{"compound": "TiS (titanium monosulphide)", "space_group": "P-6m2", "system": "at 600 K", "method": "DFT (r2SCAN)", "median phonon MFP for thermal transport [nm]": 27, "median group velocity of heat-carrying phonons [km/s]": 4.2, "median lifetime of heat-carrying phonons [ps]": 6.1}
{"compound": "LuO4W", "space_group": "P2/c", "system": "at 600 K", "method": "r2SCAN+U", "median phonon MFP for thermal transport [nm]": 13, "median group velocity of heat-carrying phonons [km/s]": 2.6, "median lifetime of heat-carrying phonons [ps]": 4.8}
{"compound": "Au3P7Sn", "space_group": "P21/m", "system": "at 300 K", "method": "DFT (r2SCAN)", "median phonon MFP for thermal transport [nm]": 41, "median group velocity of heat-carrying phonons [km/s]": 2.2, "median lifetime of heat-carrying phonons [ps]": 15}
{"compound": "Cu4K2Se9Y4", "space_group": "C2/m", "system": "at 300 K", "method": "DFT (r2SCAN)", "median phonon MFP for thermal transport [nm]": 23, "median group velocity of heat-carrying phonons [km/s]": 2.0, "median lifetime of heat-carrying phonons [ps]": 11}